Computed values

Calculations on an O vacancy with added Cl near the interface of amorphous SiO2 on amorphous InGaZnO4 (0.8 Å into the amorphous InGaZnO4 from interface 1) with DFT-HSE06 (remark: one site in one model; a lower structure may be missing; not checked against measurements) yield a binding energy (positive if bound) relative to a free Cl atom (charge +2 before and after) of 1.03 eV, a binding energy (positive if bound) relative to a free Cl atom (Fermi level at the VBM of amorphous InGaZnO4) of 1.23 eV, a binding energy (positive if bound) relative to a free Cl atom (Fermi level at mid-gap of amorphous InGaZnO4) of 1.87 eV and a binding energy (positive if bound) relative to a free Cl atom (Fermi level at the CBM of amorphous InGaZnO4) of 3.19 eV.